Computed values

N-decorated V_O near the interface between amorphous Al₂O₃ and the (2̄01) face of β-Ga₂O₃, 0.7 Å into the a-Al₂O₃ from interface 2 by r²SCAN (remark: one site in one model; the glass itself may hold the carrier; the same calculation in HSE06 missed its lab check) => E(+1/0) − EV(β-Ga₂O₃) 0.87 eV
single O vacancy in the near-interface region of an amorphous SiO₂/(010)-oriented β-Ga₂O₃ structure, a-SiO₂ side, 5.8 Å from interface 1, site with 2 Si nearest neighbors by HISS (remark: one site in one model; includes a wider rearrangement of the stack; not converged with the cell's size; the same calculation in HSE06 missed its lab check) => E(+2/0) − EV(β-Ga₂O₃) 3.06 eV